* Lu2O4 (space group C2/m): DD-RSH-CAM with spin-orbit coupling calculated Eg^dir − Eg (DD-RSH-CAM) 0.15 eV
* K2P2Pd (space group Cmcm): r2SCAN+rVV10 net magnetic moment μ 0.00 μB per atom
* Hg4In5Te (112) (space group C2/m): r2SCAN+rVV10 γ_surf 0.50 J/m^2
* MgO2Zn (space group Pna21), temperature: 300: Boltzmann equation in r2SCAN average lattice thermal conductivity at 300 K (r2SCAN) 25.0 W/(m·K), smallest principal value of the lattice thermal conductivity tensor at 300 K from the Boltzmann transport equation with r²SCAN 23.67 W/(m·K), lattice thermal conductivity anisotropy ratio κ_max/κ_min at 300 K (BTE, r2SCAN) 1.14, mean fractional phonon linewidth at T = 300 K from r²SCAN Boltzmann transport calculations 0.87 %, off-diagonal fraction κOD/κL at 300 K (BTE, r2SCAN) 1.01 %
* galena (PbS) (space group Fm-3m): HSE06 calculated band gap Eg 0.87 eV [measured: band gap 0.41 eV (bulk)]
* C2O6Ti (space group Pa-3): r2SCAN modulus of rigidity 15 GPa, elastic modulus (E) 41 GPa
* CaMgO2 (space group P-4m2): HSE06 static k value 6.4
* Hf2Ga3 (space group I4/mmm): r2SCAN rms electron velocity at the Fermi level 5.19 10⁵ m/s, unscreened plasma frequency along a 6.08 eV, b-axis plasma frequency 6.08 eV, ωp (E ∥ c) 2.97 eV
* HfMgSc2 (space group Pmm2): r2SCAN density ρ 5.19 g/cm^3, energy relative to competing phases 120 meV/atom, atomisation energy per atom 3.95 eV/atom, N(EF) 1.26 per eV per atom
* I4KNbO (space group C2): HSE06 calculated band gap Eg 1.74 eV
* Hf3Ni3Sb4 (space group I-43d): PBEsol modulus of rigidity 75 GPa, elastic modulus (E) 191 GPa
* Cl5Sb (10-10) (space group P63/mmc): r2SCAN+rVV10 γ_surf 0.08 J/m^2
* CaBi2O4 (space group C2/m): BSE on r2SCAN linear dichroism in O K-edge XAS 2.29 Mb, BSE core-exciton binding energy of the first O K-edge peak -0.3 eV
* NdNiRuGe2 (space group P4/nmm): r2SCAN (remark: 4f moments left out) net magnetic moment μ 0.00 μB per atom
* Au2SnTm2 (space group P42/mnm): r2SCAN mean atomic volume 22.2 A^3/atom
* BiCaIn2 (space group P4/mmm): r2SCAN+rVV10 B0 42 GPa